DFT results

- cubic LiTaIr<sub>2</sub> in Fm-3m: r2SCAN bulk modulus 243 GPa
- tetragonal MoGeSi in P4/nmm: r2SCAN net magnetic moment 0.00 μB per atom
- tetragonal Li<sub>4</sub>Bi<sub>3</sub> in P4/mmm: vdW-DF3-opt2 net magnetic moment 0.00 μB per atom
- tetragonal K<sub>14</sub>Cu<sub>30</sub>Au<sub>15</sub> in P4/mmm, wavelength: 633, thickness: 10: PBEsol, for the best-conducting or the mean polarisation (remark: above a zero of ε1 at 1.36 eV that is too damped to count) energy of the lowest plasmon for the best-conducting or the mean polarisation 9.75 eV